Simulation summary

r2SCAN+rVV10 run on 4H-type SmScO3, stress-free, space group P31c (remark: not checked against measurements; the 4H hexagonal cell's phonons weren't tested) finished: shortest unit-cell edge = 5.626 angstrom, second-longest unit-cell edge = 5.626 angstrom, longest lattice parameter = 9.982 angstrom, cell volume divided by the number of formula units = 68.40 Å^3, largest atomic shift from an ideal position = 1.05 angstrom
PBE0-D3(BJ)//ωB97X-D3(BJ) run on the gas-phase dissociative electron attachment e⁻ + ZnCl(Me-amd) → Zn(Me-amd)⁻ (rearranged) + Cl, Me-amd: N,N'-dimethylacetamidinato (remark: not checked against measurements) finished: thermodynamic threshold (T = 0 K) = 3.34 eV
PBEsol on rescaled r2SCAN geometries run on Al in Fm-3m, no. 225, pair of substitutional Cu and Ti atoms on the Al sublattice, 108-site supercell (remark: the same calculation in r2SCAN missed its lab check on indium's pairs in Cu and Ag; takes r2SCAN's k-mesh correction, which is too large for this functional; may not be converged with the k-mesh) finished: binding energy of the lowest-energy configuration found (positive = attractive) = 0.068 eV
r2SCAN+rVV10 run on w-AlN:Cr with Cr at 25% of cation sites, stress-free, one quasi-random Al36Cr12N48 cell, uniform polarization reversal through the layered hexagonal structure (remark: not checked against measurements; a structure has almost no gap, so the k-mesh may be too coarse; an electronic state is unsure) finished: ΔEsw (switching barrier) = 74.9 meV per formula unit, energy of the polarization-reversed state with respect to the starting state, for a fixed dopant arrangement = 0.1 meV per formula unit
B2GP-PLYP-D3(BJ)//ωB97X-D3(BJ) run on gas-phase dissociative electron attachment e⁻ + Ir(EtCp) → Ir⁻ + EtCp (remark: not checked against measurements) finished: thermodynamic threshold (T = 0 K) = 1.65 eV
BEEF-vdW on rev-vdW-DF2 geometries run on (101) surface of α-cristobalite SiO2 with a single-silanol density of 4.9 nm⁻², ordered monolayer of the silanetriol C11H24O3Si (O-H* + R-Si(OH)3 → O-Si(OH)2R* + H2O, R = undec-10-enyl) (remark: not checked against measurements; the silanes aren't cross-linked; a small difference, which magnifies errors) finished: differential reaction energy per molecule from 2.45 to 4.90 molecules/nm² (negative = favorable) = -1.0 eV
PBEsol on HSE06 geometries run on 4H-SiC in P63mc, P on C's site next to interstitial H, 4H polytype, charge +1, spin 1/2, on the hexagonal site of C, about Cs symmetry, nucleus: Si with 3 C at 1.85 Å and 1 P at 2.15 Å, 2.48 Å from the atom with the most spin, mean of 2 alike (remark: this charge is never the stable one) finished: Voronoi spin population of the atom = 0.015 electrons
LAK on r2SCAN geometries run on amorphous In2O3, O atom (bonded to 5 In; to 4 In without the defect; 3.62 Å from the defect) at interstitial H (charge -1; as a hydroxyl; nearest metals In at 2.6 Å, In at 2.7 Å, In at 2.8 Å, In at 2.9 Å and In at 2.9 Å) (remark: such values missed their lab check; a learned potential made the glass; it may ionize in a larger cell; metals trap two of the electrons, and in HSE06 such forms are almost never as stable as charge +1; includes a lasting rearrangement of the glass) finished: ¹⁷O quadrupole coupling C_Q (eQV_zz/h) = 2.26 MHz
r2SCAN on HSE06 geometries run on diamond cubic Si, vacancy–O complex (V_Si–O_i), charge -1, spin 1/2, about C2v symmetry, nucleus: Si with 4 Si at 2.35 to 2.36 Å, 3.94 Å from the atom with the most spin, mean of 4 alike finished: Voronoi spin population of the atom = 0.018 electrons
HSE06 (relaxed in HSE06) run on F on O's site in amorphous Ga-Zn oxide (Ga:Zn = 1:5), at an O site originally bonded to Ga at 1.82 Å, Zn at 1.96 Å, Zn at 2.02 Å, Zn at 2.38 Å, Fermi level at the conduction band minimum, against ½F2 and ½O2 (remark: a learned potential made the glass; not checked against measurements; one site in one model) finished: charged-state formation energy (q = +1) = -0.40 eV, charged-state formation energy (q = -1) = 0.06 eV
ωB97M-V//ωB97X-D3(BJ) run on the gas-phase dissociation AsH2(SMe)⁺ → AsH(SMe) + H⁺ (remark: not checked against measurements) finished: reaction energy for dissociation at 0 K = 7.68 eV
r2SCAN+rVV10 run on monoclinic (P21/c) HfO2 with Tb on 12.5% of the cation sites and compensating vacancies on 3.12% of the O sites, stress-free, one quasi-random Hf28Tb4O62 cell finished: mean Born charge of terbium = 3.95 e, mean Born charge of hafnium = 5.08 e, mean Born charge of oxygen = -2.55 e
r2SCAN+rVV10//rev-vdW-DF2 run on reaction Al(CH3CH(CH2)CH3)I* → AlI* + CH3CH(CH2)CH3* on Al-terminated θ-CuAl2(001) (remark: this method puts whole depositions too far uphill) finished: energy change of the surface reaction, each species adsorbed on its own = 0.34 eV
RPBE on rescaled r2SCAN geometries run on WC in P-6m2, no. 187, free-standing (10-10) slab, 1.77 nm thick,, 14 atomic layers, unlike faces with the top one C-terminated (remark: not checked against measurements) finished: energy per atom relative to the bulk crystal at 0 K = 0.256 eV/atom, energy relative to bulk, normalised to the nominal surface area (T = 0 K) = 3.42 J m⁻²
LAK ΔSCF on r2SCAN geometries run on low-density amorphous InGaZnO4 (5.24 g/cm³), O atom (of a hydroxyl; neighbours Zn at 2.11 Å (which has 4 O), In at 2.28 Å (6 O), In at 2.37 Å (6 O); H at 0.975 Å; 0.97 Å from the defect) at interstitial H (charge +1; as a hydroxyl; nearest metals Zn at 2.5 Å, Zn at 2.5 Å, In at 2.8 Å, In at 2.8 Å and Ga at 2.9 Å) (remark: a learned potential made the glass; includes a lasting rearrangement of the glass; without the cell's charged background, about 0.2 eV higher per unit of positive charge) finished: O 1s XPS binding energy shift vs. the mean over O atoms in the defect-free film = 1.62 eV
scalar-relativistic r2SCAN run on Rb–Re pair (neutral atoms, isolated), lowest electronic state found finished: energy gap between the two lowest electronic configurations found at 0.35 Å = 0.01 eV, energy gap between the two lowest electronic configurations found at 0.9 Å = 0.66 eV, energy gap between the two lowest electronic configurations found at 1 Å = 0.34 eV, energy gap between the two lowest electronic configurations found at 1.1 Å = 0.93 eV, energy gap between the two lowest electronic configurations found at 1.2 Å = 0.97 eV, energy gap between the two lowest electronic configurations found at 1.3 Å = 0.76 eV
ωB97M-V//ωB97X-D3(BJ) run on the gas-phase dissociation ZnHPh⁻ → ZnH + Ph⁻ (remark: not checked against measurements; the ion is at best metastable) finished: reaction energy for dissociation at 0 K = 2.19 eV
RPBE run on Ru(0001) B step with a triangular microfacet, Ag at every third edge position and a single Ru adatom at it (remark: the same calculation in r2SCAN+rVV10 missed its lab check on metal adatoms; the adatom is metastable, as it's lower once it enters or rearranges the surface; functionals disagree on its spin; the added element's arrangement is assumed) finished: adatom binding energy at the foot of the step, relative to the free atom (negative if bound) = -5.164 eV
GGA-PBEsol run on Gd-doped, O-deficient tetragonal ZrO2 (P42/nmc) with Gd on 6.25% of cation sites and compensating vacancies on 1.56% of O sites, clamped to the polar phase's (111) plane at +2% biaxial strain, in its own lowest orientation, one quasi-random Zr30Gd2O63 cell (remark: not checked against measurements; the tetragonal cell is distorted, and is tetragonal only on average) finished: minimum pseudocubic lattice parameter = 5.125 angstrom, pseudocubic lattice parameter bpc, with apc ≤ bpc ≤ cpc = 5.141 angstrom, length of the longest pseudocubic cell edge = 5.224 angstrom
HSE06 run on C in Fd-3m, no. 227, Co interstitial (Co_i), in the lowest form on its migration path (remark: a rival form or path lies close; the same calculation in r2SCAN missed its lab check) finished: lowest eigenvalue of the elastic dipole tensor in charge state 0 (positive for lattice expansion) = 21.8 eV, intermediate principal elastic dipole component, charge 0 (sign convention: positive = expansive) = 58.7 eV, highest principal component of the elastic dipole tensor, P_max (charge state 0, positive for expansion of the host) = 58.7 eV
ωB97M-V//r2SCAN+rVV10 run on OH/NH-covered β-Si3N4(0001), with 6.0 OH nm⁻² and 6.0 NH nm⁻², reaction O-H* + Hf(NMe2)4 → O-Hf(NMe2)3* + HNMe2 (Hf(NMe2)4 = tetrakis(dimethylamido)hafnium) at a full inhibitor layer of bis(dimethylamino)dimethylsilane (bound by SiMe2(NMe2)2 + H* → SiC4H12N* + C2H7N; 2.0 per nm²), 1.50 nm² cell (remark: not checked against measurements; the separated products may be too high; the slab has a lower form) finished: net reaction energy with reactants and products at infinite separation = 0.62 eV
CCSD(T)//ωB97X-D3(BJ) run on gaseous RuI(CO)2, name: dicarbonyliodoruthenium (remark: not checked against measurements) finished: ionisation energy (vertical) = 8.81 eV, adiabatic IE = 8.30 eV, adiabatic electron affinity = 2.98 eV
r2SCAN+SOC run on CrB-type NbB (remark: not checked against measurements) finished: a-axis ρ₀λ figure of merit in the constant-mean-free-path approximation = 19.3 ×10⁻¹⁶ Ω m², (ρ₀λ)_b, constant mean free path = 13.1 ×10⁻¹⁶ Ω m², ρλ along the c axis at constant λ = 12.8 ×10⁻¹⁶ Ω m², ρλ averaged over directions at constant λ = 14.6 ×10⁻¹⁶ Ω m²
LAK + Landauer transport run on Sn substituting for Si at the (110) twin boundary in MnP-type NiSi, 1.47 solute atoms per nm² (remark: the same calculation in r2SCAN missed its lab check on pure metals' clean boundaries; may not be converged) finished: solute contribution to the specific grain boundary resistance = 0.12 fΩ m², ASR (area-specific resistance) = 1.31 fΩ m², mean electron reflection probability = 44.0 %, area-normalised Landauer conductance, G/A = 0.3357 ×10¹⁵ S/m²